First-principles data

## zinc-blende magnesium selenide
r²SCAN results
lattice constant a: 5.939 Å
density: 3.275 g/cm³
mean distance to the nearest neighbour: 2.571 Å
mean distance from Mg to its 4 nearest neighbours: 2.571 Å
experiment: MgSe (rock salt, Fm-3m): density 4.2 g/cm³

## cadmium zinc tungsten oxide (CdZn3W4O16) in P2, (100) biaxial strain, ε_∥ = +2%, ε_⊥ = 0
HISS results
theoretical smallest direct gap: 5.282 eV